Crystal; Case; Theory; Shortest bond from adsorbate O to surface Rh [Å]; Shortest bond from adsorbate C to surface Rh [Å]; Largest change in C-O bond length on adsorption [Å]
CO2 adsorbed on bare Rh(111); coverage 1.01 per nm², intact; r²SCAN+rVV10; 2.08; 2.04; 0.106